DFT (PBE) gives the (110) facet of CoRh (space group P4/mmm) (5.6 Å thick) a magnetic moment of 0.92 μB per atom.
RPBE predicts that Co2AgCu2 (space group C2/m) has a magnetic moment of 0.66 μB per atom.
DFT (PBEsol) predicts that the (010) facet of PdNi3 (space group P2_1/m) (7.2 Å thick) has a magnetic moment of 0.61 μB per atom.
DFT (r2SCAN) predicts that Fe12SnPbBi2 (space group P-6m2) has a magnetic moment of 1.98 μB per atom.